Simulation summary

Within r2SCAN+rVV10, the etch step *OH + *OH → *O + H2O(g) (H2O forming from OH and a neighbouring OH; once the site has reacted with 2 HCl) on adsorbate-free rutile SnO2(110) (supercell cross-section 1.29 nm²) (remark: sensitive to the slab's thickness) is found to have a change in the slab's outward dipole per simulation cell on going from the unreacted surface to the saddle point of -0.16 e Å, a top of the slab's occupied states relative to vacuum at the end of the step, with any evolved gas removed of -8.01 eV, a lowest unoccupied energy level of the slab relative to vacuum after the reaction step and removal of any gaseous product of -6.84 eV and a change in outward dipole moment per cell after the reaction step and removal of any gaseous product, relative to the surface before the step of -0.29 e Å.
Within r2SCAN+rVV10, the reaction O-H* + Zr(MeCp)2Me(OMe) → O-Zr(MeCp)2(OMe)* + CH4 (first ligand exchange) on (0001) surface of α-Al2O3, hydroxylated with 15.3 bridging OH per nm² (slab area 1.37 nm² per cell) (remark: crowded by its periodic images) is found to have a μz(TS) − μz(initial surface) per cell with z pointing out of the surface of -0.92 e Å, a q_Hirshfeld(reacting H) at the TS of 0.05 e, a q_Hirshfeld(reacting Zr) at the TS of 1.00 e and a q_Hirshfeld(reacting C) at the TS of -0.26 e.
Within r2SCAN+rVV10, the etch step (*Si)GeH3 → *SiH + GeH2(g) (GeH2 leaving; once the site has reacted with 2 H2) on Si0.5Ge0.5(100)-(2×1):H (one H per dimer atom) (at the Ge initially coordinated to three H (1.53, 1.53, 1.54 Å) and one Si (2.40 Å), cleavage of its 1.53 and 2.40 Å bonds, 1.22 nm² surface cell) (remark: one random arrangement of the alloy; the saddle covers only part of the step) is found to have a change in the slab's outward dipole per simulation cell on going from the unreacted surface to the saddle point of 0.00 e Å, a Hirshfeld partial charge on the reacting silicon in the transition state of 0.06 e, a Hirshfeld partial charge on the reacting germanium in the transition state of 0.12 e and a Hirshfeld partial charge on the reacting hydrogen in the transition state of -0.05 e.
Within r2SCAN+rVV10, the etch step (*O)SiF3 + HF(g) + NH3(g) → *OH + NH3(g) + SiF4(g) (HF breaking the last Si-O back bond, with NH3 as the proton's relay; once the site has reacted with 2 HF) on amorphous SiO2 surface bearing 1.4 free OH groups per square nanometer (Si center with bond distances of 1.56, 1.57 and 1.58 Å to F and 1.59 Å to O before reaction, 1.59 Å bond cleaved, 1.45 nm² simulation cell) (remark: one patch of a glass that a learned potential made; one site of one small amorphous model; the saddle covers only a later part of the step; the surface is metastable, as it has a lower form) is found to have a change in the slab's outward dipole per simulation cell on going from the unreacted surface to the saddle point of 0.31 e Å.
Within r2SCAN+rVV10, the etch step (*Ge)GeF3 + H2O(g) → *GeH + GeF3(OH)(g) (H2O breaking the last Ge-Ge back bond; once the site has reacted with 2 F2) on F/Ge(111) at a coverage of one F on every top-layer Ge atom (supercell cross-section 1.25 nm²) (remark: an adsorbed atom starts beneath the surface; may include the relief of strain in an etched pit; other bonds change too) is found to have a change in outward dipole moment per cell after the reaction step and removal of any gaseous product, relative to the surface before the step of 0.16 e Å.
The etch step (*N)2SiF2 + HF(g) + H2O(g) → (*N)SiF3 + *NH + H2O(g) (HF breaking the Si-N back bond, with H2O as the proton's relay; once the site has reacted with 1 HF; the site also has a dative bond to *NH2) on β-Si3N4(0001) with 6.0 F and 6.0 NH per nm² (1.50 nm² cell) was studied in r2SCAN+rVV10 (remark: other bonds change too), where its change in outward dipole moment per cell after the reaction step and removal of any gaseous product, relative to the surface before the step equals 0.09 e Å.
The etch step *PH2 + *PH → *P + PH3(g) (PH3 forming from PH2 and a neighbouring PH; once the site has reacted with 3 HBr) on clean GaP(110) surface (supercell cross-section 1.25 nm²) was studied in r2SCAN+rVV10, where its change in the slab's outward dipole per simulation cell on going from the unreacted surface to the saddle point equals -0.01 e Å.
The etch step (*C)2(*CH)CH + HF(g) → (*C)(*CH)CHF + *CH (HF breaking the C-C back bond) on dimer-reconstructed diamond(100)-(2×1) capped with one H per dimer atom (supercell cross-section 1.01 nm²) was studied in r2SCAN+rVV10, where its change in the slab's outward dipole per simulation cell on going from the unreacted surface to the saddle point equals -0.45 e Å and its shift in the cell's outward dipole moment in the adsorbed-product state, referenced to the surface before the step equals -0.12 e Å.
The reaction B(C2H5)3(g) → B(C2H5)2* + C2H5* (dissociative adsorption; B(C2H5)2 goes to the N atom and C2H5 to the Al atom) at two top atoms that face each other across a trough (bare Al and bare N) on bare (10-10) face of AlN (slab area 1.23 nm² per cell) was studied in r2SCAN+rVV10, where its μz(TS) − μz(initial surface) per cell with z pointing out of the surface equals 0.48 e Å and its dipole change Δp along the outward normal, adsorbed products vs. surface before the step equals 0.47 e Å.
Within r2SCAN+rVV10, the etch step (*Si)2(*SiCl)SiCl → the surface without it + SiCl2(g) (SiCl2 leaving, with its neighbour's Cl; doped with As; As in place of a subsurface Si, two bonds from the site) on Si(100)-2×1 with the dangling bond of every dimer atom saturated by one Cl (supercell cross-section 1.18 nm²) (remark: for the first to leave a perfect terrace; for very heavy doping, and the dopant's effect is uncertain by about 0.1 eV) is found to have a change in outward dipole moment per cell after the reaction step and removal of any gaseous product, relative to the surface before the step of -0.06 e Å.
Within r2SCAN+rVV10, the etch step CH3F(g) → CH3 (on 1 As) + F (on 1 Ga) (CH3F breaking its C-F bond) on bare In0.5Ga0.5As(110) (1.46 nm² cell) (remark: the alloy is an ordered stand-in) is found to have a change in the slab's outward dipole per simulation cell on going from the unreacted surface to the saddle point of 0.08 e Å and a shift in the cell's outward dipole moment in the adsorbed-product state, referenced to the surface before the step of -0.05 e Å.